Computed values

* CdHgSe2 (P3m1), (11-20) surface, 4.3 Å film: PBEsol mean distance to the nearest neighbour 2.556 Å, distance between the film's outermost nuclei 2.624 Å, shortest distance between two atoms 2.553 Å
* B20 CoSi (P213), (001) surface, 4.4 Å film: PBE mean distance to the nearest neighbour 2.297 Å, distance between the film's outermost nuclei 2.868 Å, shortest distance between two atoms 2.283 Å
* CrB-type ZrNi, (0 0 1) face, film thickness 4.1 Å: PBE mean distance to the nearest neighbour 2.497 Å, distance between the film's outermost nuclei 1.869 Å, shortest distance between two atoms 2.497 Å
* HfSnS4 (Imma), (1 1 0) face, film thickness 10.4 Å: PBE mean distance to the nearest neighbour 2.466 Å, distance between the film's outermost nuclei 8.690 Å, shortest distance between two atoms 2.409 Å